First-principles data

Within r2SCAN+D4, YCuTe2 (P21/m) is found to have a net magnetization of 0.0 μB/atom.

AgNbO3 (R-3) was studied in r²SCAN, where its net magnetization equals 0.0 μB/atom.